Calculated properties

Formula, Symmetry, Case, Method, Remark, Result
hexagonal molybdenum(IV) telluride, -, -, PBEsol on HSE06 bands with spin–orbit coupling, doubtful, directionally averaged electron mobility at 300 K 148.3 cm² V⁻¹ s⁻¹; electron mobility along the c axis at 300 K 156.4 cm² V⁻¹ s⁻¹; electron mobility along the stress direction at 300 K 156.4 cm² V⁻¹ s⁻¹
HfS4Sn, "P3m1, no. 156", +1.5% biaxial strain in the (0001) plane, PBEsol on HSE06 bands with spin–orbit coupling, -, directionally averaged electron mobility at 300 K 25.72 cm² V⁻¹ s⁻¹; average electron mobility in the strained plane at 300 K 37.99 cm² V⁻¹ s⁻¹; out-of-plane electron mobility at 300 K under in-plane strain 1.166 cm² V⁻¹ s⁻¹; directionally averaged hole mobility at 300 K 12.97 cm² V⁻¹ s⁻¹; 300 K average hole mobility in the plane of the applied strain 5.796 cm² V⁻¹ s⁻¹; mobility of holes along the normal to the strained plane at T = 300 K 27.32 cm² V⁻¹ s⁻¹
In2STe2, "Imm2, no. 44", -, PBEsol on HSE06 bands with spin–orbit coupling, -, directionally averaged electron mobility at 300 K 405.9 cm² V⁻¹ s⁻¹
GaAlB2N4, Pm, -, PBEsol on HSE06 bands with spin–orbit coupling, -, directionally averaged electron mobility at 300 K 52.28 cm² V⁻¹ s⁻¹; directionally averaged hole mobility at 300 K 105.6 cm² V⁻¹ s⁻¹